DFT results

BaSr3I4Br4 (Pm) by DFT-PBEsol -> static dielectric constant ε$_0$ 10.9
lithium strontium silver oxide (LiSr$_2$AgO$_4$) (P4/mmm), +1.5% uniaxial strain along [001] by MACE-MPA-0+D3(BJ) (machine-learned potential) -> cell volume per atom 14.2 A^3/atom
SrCaSn3O8 (Cm) by DFT-PBEsol -> static dielectric constant ε$_0$ 9.7
ZrRh2 (P63/mmc) by SevenNet-0 (machine-learned potential) -> lowest zone-centre optic mode frequency (negative when imaginary) 29.54 cm-1